DFT results

At the PET-OMAD-S (machine-learned potential) level, PtNiBa₂Se₆ in P3̄m1 shows an average volume per atom of 24 Å³ per atom.